DFT results

Formula & Symmetry & System & Theory & Result \\
\hline
orthorhombic Nb4Ti2ZrHfGe4 & Amm2 & at 4 GPa & DFT-r2SCAN & longest Zr–X distance (X = first-shell neighbor) 2.736 angstrom; ΔV/V0 -2.452 % \\
cubic Ru7Co & Fm-3m & on the lattice of CoNi7 & DFT-PBEsol & calculated energy gap 0.00 eV \\